Simulation summary

With HSE06, we obtain for an Y_Mg center in tetragonal ordered Mg0.5Zn0.5Se (P-4m2) (an ordered alloy) (remark: this method missed its lab check) a highest thermodynamically stable charge state of 1 e and a lowest stable charge state of 0.00 e.
With HSE06, we obtain for Ni on Sn's site in Zn2SnO4 (P4122) (remark: the carriers may be the host's own; a charge may not be stable; this method missed its lab check) a highest thermodynamically stable charge state of 2 e.
Calculations on a Nb_Ga center in cubic ordered Ga0.25Al0.75P (P-43m) (an ordered alloy) with r²SCAN with HSE06 band edges yield a highest thermodynamically stable charge state of 2 e and a lowest stable charge state of 0.00 e.
Calculations on an Ir_Si center in orthorhombic silicon carbodiimide nitride (Aea2) with r²SCAN with HSE06 band edges (remark: a charge may not be stable; the carriers may be the host's own) yield a highest thermodynamically stable charge state of 2 e and a lowest stable charge state of -4 e.
Calculations on a Ru_i center in rhombohedral Bi3SbTe6 (R-3m) (an ordered alloy) with r²SCAN+rVV10 with HSE06 band edges (remark: a lower state may be missing; a further charge may be stable; this method missed its lab check) yield a highest thermodynamically stable charge state of 2 e.
Calculations on an Au_Ge center in triclinic ordered GeSe0.75S0.25 (P-1) (an ordered alloy, on the 2i site with 1 S + 2 Se neighbours at a mean 2.53 Å) with DD-RSH-CAM (remark: a further charge may be stable; this method missed its lab check) yield a highest thermodynamically stable charge state of 0.00 e.
With DD-RSH-CAM, we obtain for a Ni_Ba center in rhombohedral barium titanate (remark: this method missed its lab check) a highest thermodynamically stable charge state of 2 e.
With DD-RSH-CAM, we obtain for vanadium (V, which isn't a vacancy) on Al's site in GaAlSb2 (P-4m2) (an ordered alloy) (remark: this method missed its lab check) a highest thermodynamically stable charge state of 0.00 e and a lowest stable charge state of -1 e.